DFT results

low-k organosilicate glass (SiCOH) with a 1:1 CH3:Si ratio (Si22C22O33H66 supercell), reaction Si-O + HCl → Si-Cl + H-O of one molecule with one Si-O bond, at one 1.64 Å bond picked for a low transition state, with the attacked Si bonded to O at 1.62, O at 1.64, O at 1.65 and C at 1.84 Å, and the leaving O to 2 Si at an angle of 127° to the bond
functional: PBE0-D3(BJ) on r2SCAN+rVV10 geometries
remark: not checked against measurements; the glass is a bond-switching model
energy of the molecule beside the bond before it reacts (relative to the free gas and the empty glass): -0.48 eV